Computed values

r²SCAN+rVV10 predicts that CsCuCdSeS (space group C2/m) has an E_form of -0.9 eV atom⁻¹.
DFT-r2SCAN predicts that BaMgAu (space group P4/nmm) has an E_form of -0.6 eV atom⁻¹.